Formula	Case	Functional	Remark	Result
reaction Ru(EtCp)(dmpd)* → Ru(dmpd)* + (EtCp)* on Ru(0001) precovered with 7.5 O per nm²	1.59 nm² cell, dmpd: 2,4-dimethylpentadienyl	harmonic transition-state theory on RPBE//rev-vdW-DF2	DFT didn't follow the whole path; may be too fast, as any rise to the separated fragments isn't counted; the reactant is unbound in this method, so this means little	log10 k_fwd (s⁻¹) at 200 °C -3.3; log10 k_fwd (s⁻¹) at 300 °C -0.4; log10 k_fwd (s⁻¹) at 400 °C 1.6
the reaction CH3C* + O* → CH2C* + OH* on Mo(321)	-	harmonic transition-state theory on RPBE//rev-vdW-DF2	-	log10 of the forward reaction rate per site in s⁻¹ at unit coverages and 200 °C 0.6; log10 of the forward reaction rate per site in s⁻¹ at unit coverages and 300 °C 2.8; log10 of the forward reaction rate per site in s⁻¹ at unit coverages and 400 °C 4.3; 300 °C reverse rate constant per site at unit coverages, log10(k/s⁻¹) 4.3